DFT results

formula & symmetry & system & theory & shortest bond length of In at the dislocation core in the +1 charge state [Å] & Löwdin charge on In at the dislocation core in charge state +1 [e] & lowest-energy site to core center distance (q = +1) [Å] & ΔV/V (Voronoi) of its most favorable site in the clean core (q = +1) [%] \\
\hline
CdTe & F-43m, no. 216 & In_Cd at the Cd core of the 30° Shockley partial dislocation, Burgers vector 1/6⟨112⟩, line along ⟨110⟩, glide plane (111), core structure: glide set, unreconstructed, one defect per 18.5 Å of line & r2SCAN & 2.80 & 0.18 & 6.4 & -1.2 \\